Computed values

zinc-blende gallium phosphide (No. 216), Au atom occupying a Ga lattice site, net spin 3 μB at charge +1 and 2 μB at charge 0 by DD-r2SCAN (remark: the spin is unsure) → mass-weighted atomic displacement between the relaxed +1 and 0 charge states 2.51 amu^½ Å, maximum atomic displacement between charge states +1 and 0 0.12 angstrom
4H-silicon carbide, Ni atom occupying a Si lattice site, on the hexagonal site of Si, net spin 2 μB at charge 0 and 3 μB at charge -1 by HSE06 → mass-weighted atomic displacement between the relaxed 0 and -1 charge states 0.67 amu^½ Å, maximum atomic displacement between charge states 0 and -1 0.05 angstrom
beta-Si3N4 (P63/m), Mn on Si's site, net spin 2 μB at charge +1 and 3 μB at charge 0 by DD-r2SCAN → mass-weighted atomic displacement between the relaxed +1 and 0 charge states 1.12 amu^½ Å, maximum atomic displacement between charge states +1 and 0 0.11 angstrom
diamond-cubic germanium, substitutional N, net spin 0 μB at charge +1 and 1 μB at charge 0 by HISS → mass-weighted atomic displacement between the relaxed +1 and 0 charge states 0.84 amu^½ Å, maximum atomic displacement between charge states +1 and 0 0.02 angstrom
zinc-blende GaAs (F-43m), vacancy of As, net spin 0 μB at charge +1 and 1 μB at charge 0 by HISS (remark: one charge is never the lowest (negative U)) → mass-weighted atomic displacement between the relaxed +1 and 0 charge states 5.04 amu^½ Å, maximum atomic displacement between charge states +1 and 0 0.54 angstrom
c-silicon, pair made of a single vacancy and an interstitial Li atom, net spin 2 μB at charge +1 and 3 μB at charge 0 by HISS (remark: the spin is unsure) → mass-weighted atomic displacement between the relaxed +1 and 0 charge states 1.91 amu^½ Å, maximum atomic displacement between charge states +1 and 0 0.44 angstrom
alpha-quartz SiO2 (P3221), Br on O's site, net spin 0 μB at charge +1 and 1 μB at charge 0 by r2SCAN → mass-weighted atomic displacement between the relaxed +1 and 0 charge states 5.39 amu^½ Å, maximum atomic displacement between charge states +1 and 0 0.90 angstrom
monoclinic hafnia (No. 14), interstitial Ir atom, net spin 1 μB at charge 0 and 0 μB at charge -1, in a metastable form at charge 0 by DD-r2SCAN (remark: one charge is never the lowest (negative U)) → mass-weighted atomic displacement between the relaxed 0 and -1 charge states 2.86 amu^½ Å, maximum atomic displacement between charge states 0 and -1 0.16 angstrom
wurtzite gallium nitride (No. 186), Ga self-interstitial, net spin 0 μB at charge +3 and 1 μB at charge +2 by DD-r2SCAN → mass-weighted atomic displacement between the relaxed +3 and +2 charge states 2.94 amu^½ Å, maximum atomic displacement between charge states +3 and +2 0.17 angstrom
w-aluminum nitride, Ge atom occupying a N lattice site, net spin 2 μB at charge +1 and 1 μB at charge 0 by DD-r2SCAN → mass-weighted atomic displacement between the relaxed +1 and 0 charge states 1.70 amu^½ Å, maximum atomic displacement between charge states +1 and 0 0.23 angstrom
IGZO (No. 10), Mn atom occupying a Ga lattice site, with its cations ordered, net spin 4 μB at charge 0 and 5 μB at charge -1 by r2SCAN (remark: one charge would lose its carrier to a band) → mass-weighted atomic displacement between the relaxed 0 and -1 charge states 2.51 amu^½ Å, maximum atomic displacement between charge states 0 and -1 0.24 angstrom
wurtzite ZnO (P63mc), interstitial N, net spin 2 μB at charge +1 and 1 μB at charge 0 by HSE06 → mass-weighted atomic displacement between the relaxed +1 and 0 charge states 2.59 amu^½ Å, maximum atomic displacement between charge states +1 and 0 0.15 angstrom